Task: estimate the rev-vdW-DF2 result for Al(CH3CH(CH2)CH3)2(dmap) adsorbed on Al/Cu-terminated η2-CuAl(001) (axes b < c < a) (dmap: 1-dimethylamino-2-propoxide).
Answer: change in zero-point energy upon adsorption 0 eV, q_ads (Bader) -0.46 e, adsorbate-induced work function change, one adsorbate per 1.48 nm² -0.83 eV and largest harmonic frequency of the adsorbed species 3051 cm⁻¹

Task: estimate the rev-vdW-DF2 result for MoOBr4 adsorbed on Si-terminated Mo5Si3(110).
Answer: change in zero-point energy upon adsorption 0.02 eV, q_ads (Bader) -1.87 e, adsorbate-induced work function change, one adsorbate per 1.01 nm² 0.65 eV and largest harmonic frequency of the adsorbed species 674 cm⁻¹

Task: estimate the rev-vdW-DF2 result for Ti(CH3)2Cp2 adsorbed on Si/Ti-terminated Ti5Si3(0001) (remark: the program warned about an electronic state).
Answer: change in zero-point energy upon adsorption -0.07 eV, q_ads (Bader) -0.75 e, adsorbate-induced work function change, one adsorbate per 1.44 nm² -0.39 eV and largest harmonic frequency of the adsorbed species 3163 cm⁻¹

Q: What does rev-vdW-DF2 give for Al(N(CH3)2)2Cl adsorbed at the Al termination of D0₂₃ ZrAl3(110)?
A: The change in zero-point energy upon adsorption is 0.05 eV, the q_ads (Bader) is -1.06 e, the adsorbate-induced work function change, one adsorbate per 1.47 nm² is -0.34 eV and the largest harmonic frequency of the adsorbed species is 3012 cm⁻¹.